monoclinic C$_9$O$_{17}$S [#8] / r2SCAN+D3 / bulk elastic modulus 8 GPa
hexagonal Sn$_3$Pt$_2$ [#194] / r2SCAN meta-GGA / rigidity modulus 35 GPa / elastic modulus 97 GPa
trigonal Hf$_{22}$N$_{23}$ [#164] / r2SCAN meta-GGA / magnetic moment 0.0 μB per atom
WSi2N4 [P63/mmc] / HSE06 hybrid DFT / theoretical direct band gap 3.37 eV / bandgap calculated with spin–orbit coupling (SOC) 2.97 eV
tetragonal ordered Mg$_{0.5}$Zn$_{0.5}$Te [#122] / r2SCAN+rVV10 / hydrogenic donor ionization energy E$_D$ 30.9 meV / effective donor Bohr radius a$_D$ 26.8 Å / ε$_{static}$ (point-charge screening) 8.7
tetragonal Be$_2$CaN$_2$ [#127] / r2SCAN meta-GGA / E$_{form}$ -1.3 eV atom⁻¹
monoclinic ordered In$_2$Se$_{2.5}$S$_{0.5}$ [#12], (201) surface plane / r2SCAN meta-GGA / surface energy 0.1 J/m^2
K2PbOTe [P-1], (01-1) surface / r2SCAN meta-GGA / surface energy 0.1 J/m^2
triclinic Al$_2$Be$_3$ZnAg$_2$Te$_8$ [#1] / r2SCAN+rVV10 / rigidity modulus 25 GPa / elastic modulus 66 GPa
tetragonal Ga$_2$Fe$_2$Mn$_6$BaAs$_2$ [#139] / r2SCAN meta-GGA / crystal density 6.57 g/cc / signed distance to the hull of all other phases (positive above) 75 meV atom⁻¹ / E$_{coh}$ 3.65 eV atom⁻¹ / density of states at the Fermi level 0.42 per eV per atom
cubic Lu$_3$Ba$_4$NaH$_6$O$_6$ [#229] / r2SCAN meta-GGA / magnetic moment 0.0 μB per atom
monoclinic Ti$_{24}$N$_{31}$ [#12] / r2SCAN meta-GGA / crystal density 4.56 g/cc / signed distance to the hull of all other phases (positive above) 89 meV atom⁻¹ / E$_{coh}$ 6.39 eV atom⁻¹ / density of states at the Fermi level 0.13 per eV per atom
ordered inverse spinel TiMg$_2$O$_4$ / HSE06 hybrid DFT / theoretical band gap 5.2 eV
orthorhombic CrB$_2$ [#59] / r2SCAN meta-GGA / E$_{form}$ -0.2 eV atom⁻¹ [observed: CrB2 (P6/mmm): formation enthalpy -30 kcal/mol (298 K)]
orthorhombic ThSi [#63], (041) surface plane / r2SCAN+rVV10 / surface energy 1.4 J/m^2
orthorhombic Ta$_{17}$SbN$_{30}$ [#38], neutral N vacancy (VN), N-rich / r2SCAN meta-GGA / formation energy 1.9 eV